DFT results

[r2SCAN+rVV10 with HSE06 band edges] Cmcm Hf3AlN(001) on P63mc ZnS(10-10) [4H polytype] (remark: this method failed a lab check: a barrier's change between two metals on one substrate): Schottky barrier height for electrons = 0.675 eV, Schottky barrier height for holes = 2.77 eV